First-principles data

Q: What does HSE give for intermetallic Pd5Pb (space group R32) (remark: without LO-TO splitting)?
A: The highest Γ-point phonon frequency is 188 1/cm.

Q: What does GFN1-xTB (tight binding) give for TiPt2S2Se4 (space group P3m1) (under an applied pressure of 1 GPa) (remark: doubtful: it relaxed to a cell whose proportions differ from the given one's by over 8%; without LO-TO splitting)?
A: The highest Γ-point phonon frequency is 273 1/cm.

Q: What does GGA-PBEsol give for Al2B3As3Sb2 (space group Imm2) (under an applied pressure of 16 GPa) (remark: without LO-TO splitting)?
A: The highest Γ-point phonon frequency is 688 1/cm.

Q: What does PET-OMat-S (machine-learned potential) give for AgZn2BO4 (space group I-42m) (remark: without LO-TO splitting)?
A: The highest Γ-point phonon frequency is 835 1/cm.

Task: estimate the HSEsol result for lithium strontium silver oxide (LiSr2AgO4) (space group P4/mmm) (uniaxial strain ε = +3% along [001]) (remark: without LO-TO splitting).
Answer: highest Γ-point phonon frequency 629 1/cm

Task: estimate the r²SCAN+D3(BJ) result for H3S2 (space group P1) (under an applied pressure of 1.5 GPa) (remark: without LO-TO splitting).
Answer: highest Γ-point phonon frequency 2677 1/cm

Task: estimate the GGA-PBEsol result for intermetallic WNi2Cu (space group P4/mmm) (remark: without LO-TO splitting).
Answer: highest Γ-point phonon frequency 274 1/cm

Q: What does MACE-MPA-0 (machine-learned potential) give for hafnium silicide (Hf3Si2) (space group P4/mbm) (remark: without LO-TO splitting)?
A: The highest Γ-point phonon frequency is 338 1/cm.